Hf3Ti2MoN6 (space group Pm, No. 6) / PBEsol / volume 10.5 Å³/atom
NbMoPt2 (space group Pmm2, No. 25) / r²SCAN / volume 15.6 Å³/atom